Computed values

According to PBEsol, Hf0.5Zr0.5O2 with the monoclinic P21/c structure, Pr acceptors on 6.25% of the cation sublattice, O-site vacancies (1.56%) providing charge compensation (σ = 0, single SQS configuration, Hf15Zr15Pr2O63) has a mean static dielectric constant at fixed strain of 19.6, a smallest principal component of the clamped static dielectric tensor of 16.3, an intermediate principal static dielectric constant at constant strain of 20.4 and a maximum principal static dielectric constant, strain-clamped of 22.2.

According to HSE06, monoclinic HfO2 (P21/c) alloyed with Sr and Ta at 3.12% and 6.25% of the metal sites, respectively (σ = 0, single SQS configuration, Hf29Ta2SrO64) has a mean static dielectric constant at fixed strain of 17.8, a smallest principal component of the clamped static dielectric tensor of 14.7, an intermediate principal static dielectric constant at constant strain of 18.4 and a maximum principal static dielectric constant, strain-clamped of 20.2.

According to LDA, polar o-Hf0.5Zr0.5O2 with 6.25% of the cations replaced by Mg and 3.12% of the O sites left vacant as compensation ((111) thin film under -2% biaxial strain, one quasirandom Hf15Zr15Mg2O62 supercell) (remark: not checked against measurements) has a mean static dielectric constant at fixed strain of 23.4, an out-of-plane static dielectric constant at fixed strain of 25.1, an ε∞ (mean) of 5.17, a static k value along the long a-axis at fixed strain of 19.0, an ε22^S (static) of 23.1 and a static relative permittivity εr along the polar c-axis at constant strain of 28.2.

According to LDA, anatase-type TiO2 with Ti-site co-doping by 1 Gd and 1 Ta per 16 formula units (most stable ordering identified (P1), optimized at zero stress, undistorted anatase axes labeled so that a ≤ b, single-domain state at 0 K and fixed strain) (remark: the same calculation in r2SCAN+rVV10 missed its lab check; a very soft mode makes the permittivity uncertain along one axis; the cell is polar, so this may be a frozen ferroelectric's response) has an average static dielectric constant of 55.9, a zero-frequency relative permittivity along a of 92.9, a zero-frequency dielectric constant for E ∥ b of 47.4 and a total (ionic + electronic) dielectric constant in the c direction of 27.5.

According to r²SCAN+rVV10 with PBEsol's Born charges and ε∞, rock-salt CaO with 2 Be for Ca in 16 formula units (one quasi-random cell, stress-free, space group P-1, pseudocubic axes a ≤ b ≤ c, single domain at 0 K and fixed strain) (remark: this method missed its lab check) has an average static dielectric constant of 12.4, a zero-frequency relative permittivity along a of 12.3, a zero-frequency dielectric constant for E ∥ b of 12.2 and a total (ionic + electronic) dielectric constant in the c direction of 12.7.

According to HSE06, silicon-doped Hf0.25Zr0.75O2, monoclinic P21/c polymorph, 3.12% cation-site doping (σ = 0, single SQS configuration, Zr24Hf7SiO64) has a mean static dielectric constant at fixed strain of 18.4, a smallest principal component of the clamped static dielectric tensor of 15.6, an intermediate principal static dielectric constant at constant strain of 18.8 and a maximum principal static dielectric constant, strain-clamped of 20.6.

At the LDA level, t-Hf0.5Zr0.5O2:Ba (P42/nmc) with 6.25% Ba on the cation sublattice and 3.12% charge-compensating V_O on the O sublattice (coherent with the (001) plane of the polar phase at 0% biaxial strain, in its own most stable orientation, one SQS supercell (Hf15Zr15Ba2O62)) (remark: the same calculation in r2SCAN+rVV10 missed its lab check; the tetragonal cell is distorted, and is tetragonal only on average) shows a mean static dielectric constant at fixed strain of 27.1, a static ε^S33 in the film frame, with the fourfold axis in the film plane of 30.2, a smallest principal component of the clamped static dielectric tensor of 24.0, an intermediate principal static dielectric constant at constant strain of 27.3 and a maximum principal static dielectric constant, strain-clamped of 30.2.

According to LDA, polar o-Hf0.75Zr0.25O2 with 12.5% of the cations replaced by Sc and 3.12% of the O sites left vacant as compensation (σ = 0, single SQS configuration, Hf21Zr7Sc4O62) (remark: the polar phase is strongly distorted) has a mean static dielectric constant at fixed strain of 26.6, a static k value along the long a-axis at fixed strain of 21.4, an ε22^S (static) of 26.4 and a static relative permittivity εr along the polar c-axis at constant strain of 32.0.

At the HSE06 level, tetragonal P42/nmc HfO2 with Al substituting 6.25% of the cation sites and H substituting 3.12% of the anion sites (σ = 0, single SQS configuration, Hf30Al2O62H2) (remark: the same calculation in r2SCAN+rVV10 missed its lab check; the tetragonal cell is distorted, and is tetragonal only on average; the cell is held, and may deform if free; functionals disagree widely) shows a mean static dielectric constant at fixed strain of 31.1, a smallest principal component of the clamped static dielectric tensor of 16.8, an intermediate principal static dielectric constant at constant strain of 34.0 and a maximum principal static dielectric constant, strain-clamped of 42.5.

At the r²SCAN+rVV10 with PBEsol's Born charges and ε∞ level, perovskite-type CaTiO3 in which lead replaces 1 of the calcium atoms in 8 formula units (stress-relaxed, space-group Pm, pseudocubic axes a ≤ b ≤ c, single-domain at 0 K, constant-strain conditions) (remark: this method missed its lab check; the perovskite cell's tilts and polarity may come from its cation order; the cell is polar, so this may be a frozen ferroelectric's response; r2SCAN+rVV10 overestimates undoped CaTiO3's permittivity) shows an average static dielectric constant of 266, a zero-frequency relative permittivity along a of 355, a zero-frequency dielectric constant for E ∥ b of 286 and a total (ionic + electronic) dielectric constant in the c direction of 158.

According to r²SCAN+rVV10, monoclinic HfO2 (P21/c) alloyed with Y and Mo at 6.25% and 3.12% of the metal sites, respectively (σ = 0, single SQS configuration, Hf29Y2MoO64) has a mean static dielectric constant at fixed strain of 18.1, a smallest principal component of the clamped static dielectric tensor of 14.6, an intermediate principal static dielectric constant at constant strain of 19.0 and a maximum principal static dielectric constant, strain-clamped of 20.9.

At the PBEsol level, oxygen-deficient monoclinic HfO2 (P21/c) with La at a cation fraction of 6.25%, compensating vacancies at 1.56% of the oxygen positions and plane-by-plane dopant filling of contiguous cation planes normal to the polar cell's b axis (no applied stress or strain, modeled with a Hf30La2O63 cell) shows a mean static dielectric constant at fixed strain of 19.1, a smallest principal component of the clamped static dielectric tensor of 16.0, an intermediate principal static dielectric constant at constant strain of 20.0 and a maximum principal static dielectric constant, strain-clamped of 21.3.

At the PBEsol level, tetragonal (P42/nmc) ZrO2 with Sc on 6.25% of the cation sites and W on 3.12% of the cation sites (stress-free, one quasi-random Zr29Sc2WO64 cell) (remark: the same calculation in r2SCAN+rVV10 missed its lab check; the cell is held, and may deform if free) shows a mean static dielectric constant at fixed strain of 51.5, a smallest principal component of the clamped static dielectric tensor of 21.4, an intermediate principal static dielectric constant at constant strain of 60.0 and a maximum principal static dielectric constant, strain-clamped of 73.0.

At the r²SCAN+rVV10 with PBEsol's Born charges and ε∞ level, rutile TiO2 with 1 Zn for Ti and 1 interstitial Zn in 16 formula units (lowest arrangement found, stress-free, space group Cm, the ideal rutile cell's axes a ≤ b, single domain at 0 K and fixed strain) (remark: this method missed its lab check; the rutile cell can't hold a distortion that may lower it; undoped rutile TiO2 comes out much too soft) shows an average static dielectric constant of 114, a zero-frequency relative permittivity along a of 91.5, a zero-frequency dielectric constant for E ∥ b of 108 and a total (ionic + electronic) dielectric constant in the c direction of 144.

According to LDA, tetragonal (P42/nmc) ZrO2 with Sc on 12.5% of the cation sites and compensating vacancies on 3.12% of the O sites (clamped to the polar phase's (111) plane at -2% biaxial strain, in its own lowest orientation, one quasi-random Zr28Sc4O62 cell) (remark: the same calculation in r2SCAN+rVV10 missed its lab check) has a mean static dielectric constant at fixed strain of 31.5, an out-of-plane static permittivity at fixed strain, fourfold axis about 55° from the film normal of 33.4, a smallest principal component of the clamped static dielectric tensor of 23.0, an intermediate principal static dielectric constant at constant strain of 35.2 and a maximum principal static dielectric constant, strain-clamped of 36.4.

At the HSE06 level, cation-codoped polar orthorhombic Hf0.5Zr0.5O2 containing Sr (3.12% of cation sites) and W (3.12% of cation sites) (σ = 0, single SQS configuration, Hf15Zr15SrWO64) shows a mean static dielectric constant at fixed strain of 24.4, a static k value along the long a-axis at fixed strain of 20.6, an ε22^S (static) of 26.4 and a static relative permittivity εr along the polar c-axis at constant strain of 26.1.

According to LDA, a BaTiO3/BaZrO3 superlattice (perovskite structure, (001) orientation) (1 and 1 cation planes in turn, stress-free, space group Pmc21, pseudocubic axes a ≤ b, single domain at 0 K and fixed strain) (remark: the same calculation in r2SCAN+rVV10 missed its lab check; the cell is polar, so this may be a frozen ferroelectric's response) has an average static dielectric constant of 41.6, a static dielectric constant perpendicular to the layers of 57.4, a zero-frequency relative permittivity along a of 33.7, a zero-frequency dielectric constant for E ∥ b of 33.7 and a total (ionic + electronic) dielectric constant in the c direction of 57.4.

According to LDA, anatase-structured TiO2–GeO2 ordered as a (100) superlattice (2 and 2 cation planes in turn, stress-free, space group Pmna, the ideal anatase cell's axes, single domain at 0 K and fixed strain) (remark: the same calculation in r2SCAN+rVV10 missed its lab check) has an average static dielectric constant of 21.3, a static dielectric constant perpendicular to the layers of 20.1, a zero-frequency relative permittivity along a of 20.1, a zero-frequency dielectric constant for E ∥ b of 26.4 and a total (ionic + electronic) dielectric constant in the c direction of 17.5.

According to PBEsol, monoclinic (P21/c) Hf0.5Zr0.5O2 with La on 3.12% of the cation sites and H on 1.56% of the anion sites (stress-free, one quasi-random Zr16Hf15LaO63H cell) has a mean static dielectric constant at fixed strain of 19.8, a smallest principal component of the clamped static dielectric tensor of 16.3, an intermediate principal static dielectric constant at constant strain of 20.6 and a maximum principal static dielectric constant, strain-clamped of 22.4.

At the LDA level, NaCl-type MgO supercell (16 f.u.) with 1 Zr and 2 Li substituting for Mg (most stable configuration found, fully relaxed cell, monoclinic Cm, pseudocubic a ≤ b ≤ c, monodomain, constant strain, T = 0 K) (remark: the same calculation in r2SCAN+rVV10 missed its lab check; r2SCAN+rVV10 misses the rise in permittivity seen in real (Be,Mg)O films) shows an average static dielectric constant of 11.8, a zero-frequency relative permittivity along a of 11.7, a zero-frequency dielectric constant for E ∥ b of 12.0 and a total (ionic + electronic) dielectric constant in the c direction of 11.6.

According to PBEsol, tetragonal P42/nmc HfO2 with Gd substituting 12.5% of the cation sites and F substituting 6.25% of the anion sites (σ = 0, single SQS configuration, Hf28Gd4O60F4) (remark: the same calculation in r2SCAN+rVV10 missed its lab check; the tetragonal cell is distorted, and is tetragonal only on average) has a mean static dielectric constant at fixed strain of 39.3, a smallest principal component of the clamped static dielectric tensor of 22.2, an intermediate principal static dielectric constant at constant strain of 36.5 and a maximum principal static dielectric constant, strain-clamped of 59.2.

According to LDA, RP-phase Sr4Ti3O10 co-doped with 1 La at the Sr site and 1 Sc at the Ti site per 2 f.u. (minimum-energy arrangement found, unstressed, SG P1, Ruddlesden-Popper parent axes a ≤ b, single domain, T = 0 K, fixed strain) (remark: the same calculation in r2SCAN+rVV10 missed its lab check; the Ruddlesden-Popper cell can't hold tilts that may lower it; the cell is polar, so this may be a frozen ferroelectric's response) has an average static dielectric constant of 71.4, a zero-frequency relative permittivity along a of 99.2, a zero-frequency dielectric constant for E ∥ b of 85.0 and a total (ionic + electronic) dielectric constant in the c direction of 30.0.

At the PBEsol level, t-Hf0.25Zr0.75O2:Mg (P42/nmc) with 3.12% Mg on the cation sublattice and 1.56% charge-compensating V_O on the O sublattice (σ = 0, single SQS configuration, Zr24Hf7MgO63) (remark: the same calculation in r2SCAN+rVV10 missed its lab check) shows a mean static dielectric constant at fixed strain of 55.9, a smallest principal component of the clamped static dielectric tensor of 20.3, an intermediate principal static dielectric constant at constant strain of 71.3 and a maximum principal static dielectric constant, strain-clamped of 76.0.

At the LDA level, perovskite CaTiO3 with 1 Ca replaced by Sr and 1 Ti by Hf in a supercell of 8 formula units (single stress-free SQS, space group P1, pseudocubic axes a ≤ b ≤ c, single-domain response at 0 K and constant strain) (remark: the same calculation in r2SCAN+rVV10 missed its lab check; the perovskite cell's tilts and polarity may come from its cation order; the cell is polar, so this may be a frozen ferroelectric's response; r2SCAN+rVV10 overestimates undoped CaTiO3's permittivity) shows an average static dielectric constant of 200, a zero-frequency relative permittivity along a of 227, a zero-frequency dielectric constant for E ∥ b of 259 and a total (ionic + electronic) dielectric constant in the c direction of 114.